Computed values

| compound | system | theory | average Hf-O bond length to the surface before the kick [Å] | average Hf-Cl bond length to the surface before the kick [Å] | pre-kick Bader charge of the kicked Hf [e] | average Bader charge on the bonded Cl neighbours prior to recoil [e] | average Bader charge on the bonded O neighbours prior to recoil [e] |
|---|---|---|---|---|---|---|---|
| initially bare monoclinic HfO2(-111), then modified (O replaced by 2 Cl: 0.8 per nm²) | recoil ejection of Hf from the surface, kick along the outward normal to the Hf atom, which has 5 Hf-O and 2 Hf-Cl bonds to the surface and lies 1.77 Å below the highest atom, 1.31 nm² cell at 0 K | DFT-r2SCAN | 2.12 | 2.76 | 2.61 | -0.69 | -1.30 |